First-principles data

compound; system; functional; remark; ²⁹Si Fermi contact term [MHz]; anisotropic ²⁹Si hyperfine constant b (A∥ = a + 2b) [MHz]
3C-SiC; Mn-for-Si substitution, 3C polytype, charge 0, spin 3/2, about Cs symmetry, nucleus: Si with 4 C at 1.88 to 1.89 Å, 3.08 Å from the atom with the most spin, mean of 2 alike; HSE06; the isotropic part lacks core polarization; -9.66; -0.75